MgLaZn2Ga (I-4m2) by DFT (LDA) => volume 19.8 Å³ per atom
infinite-layer CuCaO₂ by DFT-r2SCAN => lowest optical phonon at the zone centre (negative if imaginary) 142.0 cm⁻¹
AgCuSb (F-43m), -4.5% biaxial strain in the (001) plane by LAK (remark: doubtful) => energy relative to the unstrained cell 20.16 meV/atom
Zn₄MgSeS₂Te₂ (Cm) by SevenNet-0 (machine-learned potential) => energy of formation -0.74 eV per atom